Calculated properties

compound	symmetry	functional	electron m* (∥ c) [mₑ]	effective electron mass in the a direction [mₑ]	electron effective mass along the b axis [mₑ]
orthorhombic Cu$_{2}$MnSiSe$_{4}$	Pmn2$_{1}$	DFT (r2SCAN)	0.55	0.56	1.5